Crystal, Case, Theory, Remark, Result
α-cristobalite SiO₂(101) with a single-silanol density of 4.9 nm⁻², "reaction O-AlMeCl* + N2H4 → O-AlCl(NHNH2)* + CH4 (co-reactant's ligand exchange; following O-H* + AlMe2Cl → O-AlMeCl* + CH4; the grafted Al is bonded to one O and one OH of the surface), in-plane supercell area of 1.63 nm²", r2SCAN+rVV10, not checked against measurements; includes a rearrangement of the surface, adsorption energy prior to reaction (negative values indicate binding) -1.32 eV
"hydroxylated ZnO(10-10) (wurtzite) with 3.0 terminal OH, 3.0 bridging OH and 3.0 H₂O per square nanometre", "reaction O-H* + SiH(NMe2)3 → O-SiH(NMe2)2* + HNMe2 (first ligand exchange), A = 1.34 nm² per surface cell", r2SCAN+rVV10, not checked against measurements, "adsorption energy prior to reaction, negative for binding -0.86 eV; overall reaction energy, from separated reactants to separated products -0.38 eV; reaction energy at the most stable site found, from separated reactants to separated products -1.16 eV"
"Si0.5Ge0.5(100)-(2×1), with one Cl on each dimer atom", "etch step Cl(g) → Cl (on the site's own Ge), with none of the surface's bonds parted, though Ge-Ge is stretched to 3.0 Å (the first reaction of Cl• near the Ge-Si dimer bond of (*Ge)2(*SiCl)GeCl), at a site where one Ge atom starts bonded to Cl at 2.16, Ge at 2.44, Ge at 2.45, Si at 2.47 Å, 1.22 nm² cell", HSE06-D3(BJ)//r2SCAN+rVV10, not checked against measurements; one random arrangement of the alloy; without the halogen atom's spin-orbit coupling, "pre-reaction adsorption energy, negative for a bound state -0.20 eV"
"zinc blende ZnS(110), unpassivated", "etch step *ZnCl + HCl(g) → *ZnCl-Cl + H (on 1 S) (HCl splitting its H-Cl bond; once the site has reacted with 1 HCl), surface area of 1.22 nm² per cell", r2SCAN+rVV10, not checked against measurements, "pre-reaction adsorption energy, negative for a bound state -0.68 eV; E(product) − E(separated reactants) -0.34 eV"
Si(100)-(2×1):Cl with one Cl on each dimer atom, "etch step (*Si)2(*SiCl)SiCl + Cl(g) → (*Si)2SiCl2 + *SiCl• (Cl• breaking the Si-Si dimer bond; biaxially strained by -2%), surface area of 1.14 nm² per cell", HSE06-D3(BJ)//r2SCAN+rVV10 with a CCSD(T) cluster correction, not checked against measurements; without the halogen atom's spin-orbit coupling, "pre-reaction adsorption energy, negative for a bound state -0.09 eV; E(product) − E(separated reactants) -1.16 eV"
GaN (000-1) face covered with adsorbed hydrogen, "reaction NH2(g) + H* → NH3(g) (abstraction by a radical) at a surface N atom, θ_H = 0.75 ML, cell area 1.05 nm²", HSE06-D3(BJ)//r2SCAN+rVV10, not checked against measurements, "adsorption energy prior to reaction, negative for binding -0.48 eV; overall reaction energy, from separated reactants to separated products -0.02 eV; reaction energy from separated reactants to adsorbed products, before desorption -0.49 eV; desorption energy of the gas-phase product 0.47 eV"
bare a-InGaZnO₄, "reaction SiCl4 → SiCl3* + Cl* (dissociative adsorption), in-plane supercell area of 1.16 nm²", RPBE//r2SCAN+rVV10, not checked against measurements; one patch of a glass that a learned potential made, adsorption energy prior to reaction (negative values indicate binding) 0.44 eV; energy of reaction from isolated reactants to product -1.19 eV; ΔE from the isolated reactants to the product at the lowest-energy site found -1.67 eV
clean Ge(111)-2×2 with adatoms, "reaction SiH2I2(g) → SiH2I* + I* (dissociative adsorption; SiH2I goes to the Ge rest atom and I to the Ge adatom) at an adatom and the nearest rest atom (bare Ge and bare Ge), 1.66 nm² cell", rev-vdW-DF2//r2SCAN+rVV10, not checked against measurements, "adsorption energy prior to reaction, negative for binding -0.52 eV; energy of the product relative to the separated reactants -1.35 eV"